Computed values

Crystal & Space group & Functional & Remark & ΔE$_f$ [eV atom⁻¹] \\
\hline
Sn$_4$Bi$_2$P & R$\bar{3}$m & r2SCAN+rVV10 & doubtful: it includes the strain energy of another functional's geometry & 0.07 \\
Ga7BIn4P8As4 & Fmm2 & PET-OMat-S (machine-learned potential) & - & -0.25 \\
ThCuPO & P4/nmm & r2SCAN+D4 & - & -2.22 \\
Al8 Ga1 In1 N10 & P4/m, tetragonal & DFT (LDA) & - & -1.27 \\
Cd$_8$S$_5$SeTe$_2$ & Pmm2 & DFT-PBEsol & - & -0.53 \\
Sc2CrH6 & Fm-3m & DFT-r2SCAN & - & -0.53 \\
Zr$_2$TaGe$_2$ & P4/mbm & WC & doubtful: it includes the strain energy of another functional's geometry & -0.79 \\
GaAl3Sb2As2 & Amm2 & PET-OMat-S (machine-learned potential) & - & -0.26 \\
W$_4$SnS$_{10}$ & Cm & PET-OMat-S+D3(BJ) (machine-learned potential) & - & -0.72 \\
ScHfCu & P4/nmm & N12 & - & -0.09 \\
Fe$_5$As & Cmmm & BEEF-vdW & doubtful: it includes the strain energy of another functional's geometry & 0.03 \\
NaPbIrH$_6$ & F$\bar{4}$3m & optB88-vdW & doubtful: it includes the strain energy of another functional's geometry & -0.17 \\
BeHgS$_2$ & I$\bar{4}$2d & PBEsol+D3(BJ) & doubtful: it includes the strain energy of another functional's geometry & -0.70 \\
TaW6 & I4/mmm & DFT-PBEsol & - & -0.06 \\
Mg$_6$SeS$_2$Te$_3$ & P31m & DFT-HSE06 & - & -1.22 \\
TaNbAs$_4$ & P2/m & DFT-PBEsol & - & -0.56 \\